Calculated properties

PBEsol+DMFT run on Al3AgMn2 (#123) finished: calculated band-gap energy = 0.0 eV